First-principles data

PdNiGe (P4/nmm), (001) surface, 12.4 Å film / r2SCAN meta-GGA / surface energy γ 1.2 J m-2
NbTi$_{5}$ (P6/mmm), neutral Nb on the Ti site (Nb$_{\mathrm{Ti}}$) (11-fold site), 36-atom cell, Ti-rich / DFT (PBE) / energy of formation -0.1 eV